Relaxed structures from a DFT study of these cases:
- tricarbonyl(trimethylenemethane)ruthenium adsorbed on a full inhibitor layer of butanethiol (bound by BuSH + OH* → C4H9S* + H2O; 4.1 per nm²) on amorphous MoO3 with 4.1 OH per nm² (a model of molybdenum's native oxide)
- the reaction [C4H9S]* + Ru(tmm)(CO)3 → [C4H9S]Ru(tmm)(CO)2* + CO (Ru(tmm)(CO)3 = tricarbonyl(trimethylenemethane)ruthenium) at a full inhibitor layer of butanethiol (bound by BuSH + OH* → C4H9S* + H2O; 4.1 per nm²) on amorphous MoO3 with 4.1 OH per nm² (a model of molybdenum's native oxide)
- the reaction Ru(tmm)(CO)3 → Ru(tmm)(CO)2* + CO (Ru(tmm)(CO)3 = tricarbonyl(trimethylenemethane)ruthenium) at a full inhibitor layer of butanethiol (bound by BuSH + OH* → C4H9S* + H2O; 4.1 per nm²) on amorphous MoO3 with 4.1 OH per nm² (a model of molybdenum's native oxide)
- tricarbonyl(trimethylenemethane)ruthenium adsorbed on a full inhibitor layer of butanethiol (bound by BuSH + OH* → C4H9S* + H2O; 4.1 per nm²), less one molecule per cell, on amorphous MoO3 with 4.1 OH per nm² (a model of molybdenum's native oxide)
- the reaction O-H* + Ru(tmm)(CO)3 → O-Ru(CO)3(tmm·H)* (Ru(tmm)(CO)3 = tricarbonyl(trimethylenemethane)ruthenium) at a full inhibitor layer of butanethiol (bound by BuSH + OH* → C4H9S* + H2O; 4.1 per nm²), less one molecule per cell, on amorphous MoO3 with 4.1 OH per nm² (a model of molybdenum's native oxide)
- the reaction [C4H9S]* + Ru(tmm)(CO)3 → [C4H9S]Ru(tmm)(CO)2* + CO (Ru(tmm)(CO)3 = tricarbonyl(trimethylenemethane)ruthenium) at a full inhibitor layer of butanethiol (bound by BuSH + OH* → C4H9S* + H2O; 4.1 per nm²), less one molecule per cell, on amorphous MoO3 with 4.1 OH per nm² (a model of molybdenum's native oxide)
- the reaction Ru(tmm)(CO)3 → Ru(tmm)(CO)2* + CO (Ru(tmm)(CO)3 = tricarbonyl(trimethylenemethane)ruthenium) at a full inhibitor layer of butanethiol (bound by BuSH + OH* → C4H9S* + H2O; 4.1 per nm²), less one molecule per cell, on amorphous MoO3 with 4.1 OH per nm² (a model of molybdenum's native oxide)

They can include metastable forms and reference structures, such as a clean host or a free molecule. Learned potentials proposed many of the starting structures, and made any amorphous part.

A slab (C27H52Mo24O73RuS5), relaxed in r2SCAN+rVV10 with the first 43 atoms held:
182
Lattice="13 0 0 -6.5 11.2583 0 0 0 32.5" pbc="T T F"
O -2.151 4.494 6
O -0.95 9.185 7.229
O 8.567 1.091 7.396
Mo -2.117 4.834 7.626
O -1.539 6.527 7.747
O 6.435 5.624 7.984
O 9.152 5.327 8.115
O -0.499 4.087 8.322
O 10.257 3.019 8.43
O 5.813 8.746 8.506
O 2.169 2.164 8.592
O 3.189 4.625 8.637
Mo -1.074 8.255 8.609
O 0.763 7.199 8.722
Mo 8.963 1.84 8.828
O 2.924 8.847 8.979
O 7.749 3.328 9.081
Mo 7.602 5.463 9.164
O -2.623 8.65 9.317
O 4.824 2.537 9.488
Mo 2.947 3.269 9.6
O 0.022 9.267 9.84
O 9.829 0.616 9.915
O -0.38 1.605 9.937
O 7.693 7.056 9.885
Mo 1.635 8.255 9.87
Mo -0.291 3.282 9.985
O -5.095 9.765 10.029
O 7.378 1.193 10.089
Mo 6.277 8.704 10.109
O -2.503 11.09 10.23
Mo 6.331 2.698 10.397
O 1.331 3.843 10.587
O 6.424 4.612 10.554
O -1.199 6.78 10.633
O 5.244 7.024 10.683
O 5.21 9.742 10.908
Mo -3.538 9.984 10.949
O 9.081 5.018 10.977
O -1.529 3.874 11.064
O 2.178 7.141 11.236
O 3.85 4.557 11.278
O 2.118 9.838 11.312
O 2.989 2.057 11.446
Mo 8.999 0.251 11.623
O 9.091 2.456 11.693
Mo 4.903 5.759 11.902
O 5.986 2.462 12.057
O -2.642 8.657 12.058
Mo -1.498 7.249 12.244
Mo 9.684 4.04 12.27
O 7.406 8.285 12.28
O -4.118 10.907 12.324
O 10.302 0.199 12.666
O 0.137 7.75 12.778
O 7.533 0.519 12.89
O -2.18 5.809 12.985
Mo 2.732 1.708 13.134
O 0.8 1.977 13.066
O 6.101 5.137 13.114
O 3.882 6.633 13.098
Mo 1.911 6.943 13.207
O 4.537 0.847 13.48
O 11.087 3.124 13.529
O 8.588 4.37 13.589
O 1.352 5.415 13.66
O 3.236 3.141 13.852
Mo 6.23 1.212 13.958
Mo 7.258 8.418 14.003
Mo -0.582 2.203 14.264
O 5.754 9.316 14.339
O 6.614 2.857 14.605
O 2.05 7.94 14.568
O -4.392 9.219 14.749
O 7.228 6.762 14.756
O 11.857 0.629 14.868
O 2.245 0.718 14.929
Mo 6.91 4.831 14.915
O -1.513 8.133 14.928
O 6.328 0.247 15.36
O 3.11 10.585 15.492
O -0.007 3.063 15.592
H 3.216 5.529 15.693
Mo 4.705 10.233 15.846
O 5.538 4.905 15.867
H -1.708 10.797 15.994
H 2.412 3.185 16.126
O 8.196 4.765 16.193
H 1.528 5.507 16.172
H 7.75 2.066 16.267
S 4.467 7.959 16.324
O -2.446 10.287 16.397
Mo -4.48 10.972 16.406
C 2.544 5.315 16.528
Mo -2.08 8.279 16.529
O 6.813 10.517 16.475
O -2.851 6.569 16.735
C 2.701 3.858 16.928
H 2.157 8.126 16.886
S 9.886 2.588 17.057
C 8.189 1.915 17.25
H 3.741 3.647 17.19
H 5.435 2.051 17.295
H 8.347 0.843 17.384
H 7.766 6.885 17.418
C 3.024 7.706 17.402
Mo 9.749 4.863 17.486
H 6.664 8.236 17.582
O -0.765 8.323 17.646
O 2.187 0.804 17.684
C 2.86 6.224 17.705
H 2.091 3.61 17.799
S -0.971 4.856 17.894
S -4.096 8.932 17.901
C 7.538 7.761 18.029
S 4.276 10.96 17.999
H -0.027 2.735 18.224
H 7.154 3.553 18.194
H 3.758 5.858 18.213
H 5.973 0.743 18.33
C 5.893 1.833 18.267
C 7.279 2.476 18.323
H 3.197 8.298 18.308
H 2.045 6.14 18.427
H 6.11 5.689 18.834
H -0.119 0.338 18.907
C -0.504 3.429 18.928
H 6.182 9.848 18.92
O 9.008 4.904 18.991
C 5.68 10.791 19.135
H 4.003 1.912 19.333
H 7.721 2.32 19.31
H -1.399 2.964 19.337
H 4.879 3.443 19.305
H 5.157 7.08 19.304
C 4.998 2.358 19.381
C 7.274 7.377 19.479
H 1.273 4.443 19.611
C 6.039 6.491 19.578
H -2.764 10.11 19.623
C 0.972 10.223 19.678
Ru -0.211 8.773 19.804
H 8.138 6.854 19.891
H -2.771 7.553 19.944
O 1.622 11.157 19.885
H 1.517 1.974 19.978
C 0.461 3.842 20.028
H 7.14 8.278 20.088
C 1.129 7.518 20.217
H 3.585 9.445 20.235
C -1.951 10.119 20.335
H 5.429 2.145 20.364
C 5.176 10.847 20.572
H 11.081 0.498 20.713
C 1.053 2.623 20.729
H -0.058 4.482 20.75
C -1.983 7.691 20.674
H -1.634 11.092 20.688
O 1.933 6.891 20.762
H 4.924 5.33 21.034
C 5.857 5.892 20.965
H 5.009 8.742 20.968
C 4.363 9.626 20.982
H 0.247 2.045 21.193
H 6.681 5.216 21.204
C -1.73 8.998 21.186
H 6.052 10.946 21.225
C 9.697 2.993 21.348
H 2.905 3.575 21.316
H -1.736 6.832 21.285
H 5.831 6.671 21.732
C 2.087 3.016 21.776
O 8.697 3.108 21.852
C -0.488 9.092 21.913
H 2.514 2.138 22.263
H -0.166 10.065 22.265
C 3.718 9.778 22.351
H 3.031 10.627 22.359
H 1.646 3.651 22.548
H -0.176 8.252 22.523
H 3.152 8.884 22.619
H 4.47 9.947 23.126

A slab (C26H52Mo24O72RuS5), relaxed in r2SCAN+rVV10 with the first 43 atoms held:
180
Lattice="13 0 0 -6.5 11.2583 0 0 0 32.5" pbc="T T F"
O -2.151 4.494 6
O -0.95 9.185 7.229
O 8.567 1.091 7.396
Mo -2.117 4.834 7.626
O -1.539 6.527 7.747
O 6.435 5.624 7.984
O 9.152 5.327 8.115
O -0.499 4.087 8.322
O 10.257 3.019 8.43
O 5.813 8.746 8.506
O 2.169 2.164 8.592
O 3.189 4.625 8.637
Mo -1.074 8.255 8.609
O 0.763 7.199 8.722
Mo 8.963 1.84 8.828
O 2.924 8.847 8.979
O 7.749 3.328 9.081
Mo 7.602 5.463 9.164
O -2.623 8.65 9.317
O 4.824 2.537 9.488
Mo 2.947 3.269 9.6
O 0.022 9.267 9.84
O 9.829 0.616 9.915
O -0.38 1.605 9.937
O 7.693 7.056 9.885
Mo 1.635 8.255 9.87
Mo -0.291 3.282 9.985
O -5.095 9.765 10.029
O 7.378 1.193 10.089
Mo 6.277 8.704 10.109
O -2.503 11.09 10.23
Mo 6.331 2.698 10.397
O 1.331 3.843 10.587
O 6.424 4.612 10.554
O -1.199 6.78 10.633
O 5.244 7.024 10.683
O 5.21 9.742 10.908
Mo -3.538 9.984 10.949
O 9.081 5.018 10.977
O -1.529 3.874 11.064
O 2.178 7.141 11.236
O 3.85 4.557 11.278
O 2.118 9.838 11.312
O 2.988 2.056 11.447
Mo 9.002 0.251 11.624
O 9.091 2.453 11.691
Mo 4.904 5.758 11.902
O 5.988 2.462 12.057
O -2.643 8.655 12.056
Mo -1.498 7.247 12.244
Mo 9.685 4.038 12.268
O 7.406 8.28 12.281
O -4.117 10.907 12.324
O 10.304 0.196 12.667
O 0.137 7.746 12.774
O 7.535 0.519 12.891
O -2.178 5.807 12.988
Mo 2.735 1.707 13.136
O 0.805 1.988 13.078
O 6.105 5.134 13.111
O 3.884 6.633 13.099
Mo 1.913 6.941 13.205
O 4.54 0.843 13.479
O 11.085 3.121 13.525
O 8.588 4.368 13.586
O 1.355 5.412 13.656
O 3.249 3.138 13.852
Mo 6.232 1.21 13.959
Mo 7.259 8.413 14.003
Mo -0.584 2.21 14.27
O 5.757 9.315 14.34
O 6.618 2.854 14.605
O 2.049 7.94 14.564
O -4.389 9.211 14.75
O 7.223 6.759 14.757
O 11.862 0.631 14.865
O 2.249 0.716 14.93
Mo 6.911 4.827 14.912
O -1.511 8.143 14.908
O 6.331 0.246 15.361
O 3.114 10.589 15.491
O -0.026 3.072 15.605
H 3.229 5.539 15.703
Mo 4.708 10.233 15.844
O 5.536 4.898 15.861
H -1.706 10.796 15.99
H 2.455 3.202 16.101
H 1.529 5.521 16.135
O 8.192 4.763 16.19
H 7.759 2.079 16.273
S 4.46 7.961 16.328
O -2.444 10.285 16.394
Mo -4.477 10.971 16.408
C 2.534 5.33 16.52
Mo -2.084 8.275 16.508
O 6.816 10.514 16.475
O -2.861 6.567 16.689
C 2.675 3.873 16.927
H 2.148 8.153 16.865
S 9.904 2.599 17.044
C 8.208 1.923 17.251
H 5.465 2.067 17.301
H 3.693 3.67 17.267
H 8.37 0.851 17.377
H 7.76 6.885 17.403
C 3.003 7.725 17.392
Mo 9.757 4.871 17.477
H 6.665 8.241 17.567
O -0.774 8.3 17.631
O 2.19 0.801 17.686
H 1.997 3.612 17.743
C 2.817 6.246 17.7
S -0.975 4.906 17.945
S -4.094 8.925 17.896
C 7.534 7.76 18.015
S 4.284 10.972 17.994
H 7.183 3.554 18.217
H 3.693 5.878 18.244
H 5.995 0.747 18.325
C 5.919 1.838 18.272
C 7.307 2.476 18.336
H 3.173 8.318 18.298
H -0.224 2.726 18.362
H 1.974 6.177 18.392
H 6.084 5.698 18.809
H -0.113 0.349 18.908
H 6.186 9.86 18.924
C -0.584 3.507 19.045
O 9.013 4.912 18.978
C 5.683 10.803 19.135
H 4.023 1.914 19.326
H 7.754 2.311 19.32
H 4.907 3.441 19.322
H 5.143 7.096 19.282
C 5.019 2.355 19.386
H -1.495 3.153 19.527
C 7.262 7.374 19.463
H 1.297 4.421 19.569
C 6.018 6.498 19.556
H -2.763 10.101 19.614
C 0.968 10.181 19.649
Ru -0.22 8.74 19.798
O 1.625 11.113 19.835
H 8.12 6.842 19.876
H 1.462 1.976 19.999
H -2.792 7.548 19.954
C 0.482 3.885 20.062
H 7.134 8.274 20.074
C 1.121 7.491 20.22
H 3.602 9.438 20.23
C -1.947 10.108 20.323
H 5.442 2.128 20.37
C 5.173 10.861 20.571
H 11.061 0.503 20.705
C -2.003 7.684 20.682
H -1.618 11.08 20.665
C 1.054 2.654 20.759
H 0.058 4.577 20.796
O 1.934 6.879 20.769
C 5.829 5.897 20.941
H 4.89 5.345 21.007
H 5.035 8.755 20.965
C 4.376 9.628 20.979
H 6.646 5.213 21.179
C -1.734 8.992 21.181
H 6.043 10.974 21.227
H 0.247 2.111 21.265
H 2.958 3.55 21.257
H -1.765 6.828 21.302
H 5.809 6.674 21.71
C 2.142 3.022 21.757
C -0.489 9.079 21.904
H 2.562 2.135 22.235
H -0.157 10.052 22.249
C 3.726 9.768 22.347
H 3.025 10.605 22.356
H 1.755 3.678 22.539
H -0.185 8.241 22.521
H 3.175 8.864 22.612
H 4.473 9.948 23.124

A slab (C27H52Mo24O73RuS5), relaxed in r2SCAN+rVV10 with the first 43 atoms held:
182
Lattice="13 0 0 -6.5 11.2583 0 0 0 32.5" pbc="T T F"
O -2.151 4.494 6
O -0.95 9.185 7.229
O 8.567 1.091 7.396
Mo -2.117 4.834 7.626
O -1.539 6.527 7.747
O 6.435 5.624 7.984
O 9.152 5.327 8.115
O -0.499 4.087 8.322
O 10.257 3.019 8.43
O 5.813 8.746 8.506
O 2.169 2.164 8.592
O 3.189 4.625 8.637
Mo -1.074 8.255 8.609
O 0.763 7.199 8.722
Mo 8.963 1.84 8.828
O 2.924 8.847 8.979
O 7.749 3.328 9.081
Mo 7.602 5.463 9.164
O -2.623 8.65 9.317
O 4.824 2.537 9.488
Mo 2.947 3.269 9.6
O 0.022 9.267 9.84
O 9.829 0.616 9.915
O -0.38 1.605 9.937
O 7.693 7.056 9.885
Mo 1.635 8.255 9.87
Mo -0.291 3.282 9.985
O -5.095 9.765 10.029
O 7.378 1.193 10.089
Mo 6.277 8.704 10.109
O -2.503 11.09 10.23
Mo 6.331 2.698 10.397
O 1.331 3.843 10.587
O 6.424 4.612 10.554
O -1.199 6.78 10.633
O 5.244 7.024 10.683
O 5.21 9.742 10.908
Mo -3.538 9.984 10.949
O 9.081 5.018 10.977
O -1.529 3.874 11.064
O 2.178 7.141 11.236
O 3.85 4.557 11.278
O 2.118 9.838 11.312
O 3.02 2.065 11.468
Mo 9.013 0.252 11.626
O 9.076 2.452 11.732
Mo 4.894 5.766 11.892
O -2.705 8.594 11.946
O 5.992 2.453 12.06
Mo 9.666 4.054 12.293
Mo -1.509 7.236 12.256
O 7.342 8.299 12.394
O -4.094 10.887 12.356
O 10.309 0.196 12.679
O 0.149 7.744 12.753
O 7.519 0.491 12.875
O 0.769 1.935 12.927
O -2.14 5.751 12.953
Mo 2.694 1.665 13.132
O 6.113 5.081 13.061
O 3.929 6.673 13.092
Mo 1.966 7.139 13.226
O 4.543 0.851 13.533
O 11.095 3.118 13.529
O 8.59 4.418 13.617
O 3.137 3.073 13.938
Mo 6.246 1.181 13.966
O 1.502 5.728 14.028
Mo 7.162 8.408 14.113
Mo -0.518 2.243 14.206
O 2.223 8.383 14.343
O -1.887 8.104 14.357
O 5.722 9.398 14.456
O 6.648 2.826 14.634
O 6.938 6.763 14.781
O 2.093 0.651 14.88
Mo 6.712 4.774 14.883
O 11.96 0.735 14.997
O -4.436 9.04 14.987
O 6.375 0.208 15.359
O 0.2 3.199 15.391
O 3.138 10.832 15.487
O 5.262 4.808 15.704
Mo 4.681 10.381 15.931
H -1.724 10.866 15.912
Mo -2.327 8.318 16.01
O -2.509 10.324 16.143
O 7.91 4.826 16.235
H 3.248 5.766 16.342
O -3.172 6.672 16.32
Mo -4.503 11.021 16.447
S 4.328 8.168 16.568
O 6.814 10.524 16.64
H 1.603 5.385 16.725
H 1.962 8.3 16.661
S 9.829 2.735 16.766
O -0.888 8.13 16.862
H 8.227 1.077 17.113
H 7.485 2.67 17.191
H 2.99 3.417 17.247
Mo 9.647 4.996 17.214
S -1.041 5.073 17.25
C 2.582 5.552 17.182
H 7.827 7.129 17.387
C 2.719 8.105 17.425
O 2.234 0.943 17.621
C 8.319 2.069 17.558
H 6.806 8.517 17.682
H -0.872 2.791 17.792
C 3.086 4.299 17.883
H 0.662 3.644 17.985
H 4.142 4.405 18.146
C 2.523 6.764 18.114
C 7.618 7.927 18.102
H 2.704 8.941 18.128
S -3.918 9.029 18.086
C -0.348 10.92 18.083
S 4.234 11.113 18.089
C -0.401 3.685 18.223
O 0.656 10.414 18.183
H 1.549 6.808 18.619
H 6.534 5.475 18.656
H 5.311 6.713 18.689
H 2.544 4.101 18.814
O 9.165 4.996 18.821
H 3.27 6.657 18.908
H 5.14 9.132 18.97
C 8.337 2.022 19.089
H 6.182 1.961 19.186
C 6.139 6.293 19.268
H -0.753 8.025 19.294
C 5.181 10.175 19.312
H 6.225 10.496 19.28
H 8.567 1.003 19.409
C 7.223 7.349 19.446
H 9.138 2.653 19.483
H 6.877 3.536 19.492
C 7.01 2.468 19.69
C -0.643 3.743 19.718
H -0.497 1.614 19.91
H -1.717 3.809 19.923
H 8.086 6.908 19.942
C 3.811 0.097 20.104
O 3.976 1.235 20.107
H -0.187 4.647 20.138
H 6.86 8.143 20.105
H 2.491 10.116 20.098
H 1.014 2.445 20.192
H -2.621 6.641 20.219
C -0.877 8.678 20.151
H -0.1 9.412 20.317
Ru -2.989 9.505 20.344
C -0.062 2.499 20.388
H 4.878 4.986 20.464
C 5.632 5.764 20.601
H 3.26 8.616 20.576
C 4.554 10.329 20.693
C 3.181 9.681 20.828
H 10.995 0.132 20.958
C -2.708 7.356 21.03
C 6.942 2.197 21.184
H 6.45 5.338 21.188
H 5.184 6.567 21.194
C -4.591 9.847 21.244
C -1.625 8.241 21.279
H 7.012 1.123 21.385
H 5.241 9.877 21.413
H 6.005 2.553 21.611
H 7.766 2.686 21.711
C -0.327 2.463 21.886
H -3.357 7.074 21.85
O -5.46 10.089 21.965
H -1.4 2.493 22.095
C -1.907 9.289 22.223
C 2.607 9.839 22.229
H 0.078 1.557 22.339
H 1.63 9.36 22.314
H 0.128 3.322 22.385
H -1.158 10.055 22.387
H 2.488 10.896 22.483
H 3.265 9.392 22.977
H -2.545 9.07 23.071

A slab (C26H52Mo24O72RuS5), relaxed in r2SCAN+rVV10 with the first 43 atoms held:
180
Lattice="13 0 0 -6.5 11.2583 0 0 0 32.5" pbc="T T F"
O -2.151 4.494 6
O -0.95 9.185 7.229
O 8.567 1.091 7.396
Mo -2.117 4.834 7.626
O -1.539 6.527 7.747
O 6.435 5.624 7.984
O 9.152 5.327 8.115
O -0.499 4.087 8.322
O 10.257 3.019 8.43
O 5.813 8.746 8.506
O 2.169 2.164 8.592
O 3.189 4.625 8.637
Mo -1.074 8.255 8.609
O 0.763 7.199 8.722
Mo 8.963 1.84 8.828
O 2.924 8.847 8.979
O 7.749 3.328 9.081
Mo 7.602 5.463 9.164
O -2.623 8.65 9.317
O 4.824 2.537 9.488
Mo 2.947 3.269 9.6
O 0.022 9.267 9.84
O 9.829 0.616 9.915
O -0.38 1.605 9.937
O 7.693 7.056 9.885
Mo 1.635 8.255 9.87
Mo -0.291 3.282 9.985
O -5.095 9.765 10.029
O 7.378 1.193 10.089
Mo 6.277 8.704 10.109
O -2.503 11.09 10.23
Mo 6.331 2.698 10.397
O 1.331 3.843 10.587
O 6.424 4.612 10.554
O -1.199 6.78 10.633
O 5.244 7.024 10.683
O 5.21 9.742 10.908
Mo -3.538 9.984 10.949
O 9.081 5.018 10.977
O -1.529 3.874 11.064
O 2.178 7.141 11.236
O 3.85 4.557 11.278
O 2.118 9.838 11.312
O 3.027 2.059 11.458
Mo 9.012 0.253 11.628
O 9.074 2.453 11.742
Mo 4.892 5.769 11.89
O -2.718 8.583 11.933
O 5.997 2.452 12.06
Mo 9.662 4.058 12.3
Mo -1.511 7.236 12.255
O 7.305 8.304 12.404
O -4.092 10.882 12.358
O 10.309 0.197 12.68
O 0.147 7.747 12.758
O 7.524 0.488 12.892
O 0.766 1.899 12.894
O -2.136 5.748 12.951
Mo 2.695 1.654 13.119
O 6.115 5.085 13.058
O 3.93 6.679 13.09
Mo 1.966 7.155 13.23
O 4.552 0.851 13.527
O 11.101 3.125 13.535
O 8.589 4.428 13.624
O 3.12 3.066 13.93
Mo 6.248 1.183 13.979
O 1.514 5.748 14.045
Mo 7.136 8.417 14.124
Mo -0.504 2.24 14.181
O -1.921 8.106 14.325
O 2.238 8.402 14.342
O 5.706 9.416 14.489
O 6.635 2.836 14.635
O 6.91 6.772 14.794
O 2.116 0.629 14.854
Mo 6.679 4.782 14.885
O 11.964 0.763 15.024
O -4.448 9.044 14.976
O 0.27 3.2 15.324
O 6.361 0.226 15.388
O 3.144 10.855 15.547
O 5.22 4.816 15.69
H -1.673 10.818 15.898
Mo -2.327 8.28 15.991
Mo 4.694 10.417 15.973
O -2.463 10.294 16.164
O 7.863 4.828 16.254
O -3.202 6.648 16.283
H 3.211 5.845 16.427
Mo -4.471 11.012 16.428
S 4.321 8.22 16.649
O 6.84 10.541 16.646
H 1.953 8.372 16.693
S 9.669 2.674 16.833
H 1.553 5.505 16.799
O -0.872 8.012 16.795
S -1.088 4.959 17.086
H 8.022 1.043 17.236
H 7.314 2.659 17.215
Mo 9.612 4.971 17.196
H 2.916 3.51 17.335
C 2.533 5.651 17.262
H 7.838 7.133 17.377
C 2.694 8.197 17.479
O 2.291 0.951 17.579
C 8.13 2.059 17.624
H -0.924 2.7 17.729
H 6.819 8.511 17.714
H 0.621 3.55 17.833
C 3.002 4.391 17.975
S -3.896 9.03 18.045
C -0.433 3.608 18.103
C 7.645 7.921 18.105
S 4.297 11.177 18.14
C 2.492 6.868 18.188
H 2.67 9.05 18.166
H 4.053 4.486 18.264
H -0.455 9.02 18.619
H 6.666 5.418 18.694
H 1.525 6.922 18.705
O 9.219 5.058 18.822
H 5.394 6.612 18.754
H 2.433 4.201 18.89
H 3.251 6.764 18.972
H 5.211 9.188 18.993
C 8.118 2.083 19.145
H 6.161 1.165 19.214
H 6.342 10.531 19.223
C 6.255 6.226 19.31
C 5.295 10.233 19.322
H 6.146 2.9 19.413
H 8.72 1.25 19.522
H 8.581 3 19.518
H -1.719 7.023 19.459
C 7.297 7.333 19.458
C -0.622 3.739 19.601
C -0.627 9.477 19.585
C 6.696 1.994 19.69
H -1.689 3.778 19.844
H -0.085 10.391 19.797
H -0.382 1.631 19.888
H 8.19 6.942 19.949
H -0.183 4.679 19.954
H 1.103 2.533 20.063
H 6.897 8.113 20.11
C 3.511 0.193 20.18
Ru -2.815 9.572 20.192
O 3.459 1.337 20.295
C 0.036 2.555 20.304
H 2.665 10.241 20.257
C -1.843 7.537 20.406
H 5.055 4.898 20.547
C 5.809 5.68 20.658
C -1.015 8.663 20.688
H 3.424 8.722 20.688
C 4.76 10.406 20.738
C 3.383 9.787 20.95
H 11.236 0.21 21.003
C 6.693 1.824 21.202
H 6.656 5.257 21.205
H -2.222 6.942 21.229
H 5.381 6.473 21.279
C -4.287 9.37 21.337
H 5.482 9.939 21.418
H 7.192 0.894 21.49
H 5.679 1.805 21.603
H 7.23 2.644 21.686
C -0.159 2.582 21.812
C -1.406 9.415 21.851
H -1.221 2.575 22.074
H -0.881 10.336 22.074
H 0.281 3.483 22.247
O -5.08 9.311 22.173
H 0.31 1.719 22.288
C 2.883 9.951 22.377
H 1.891 9.512 22.502
H 2.819 11.007 22.649
H -1.806 8.883 22.706
H 3.557 9.468 23.088
